crystal, symmetry, method, lowest zone-centre optic mode frequency (negative when imaginary) [cm⁻¹]
BaYAgS2Se, "Cmcm, orthorhombic", DFT (PBEsol), 33.67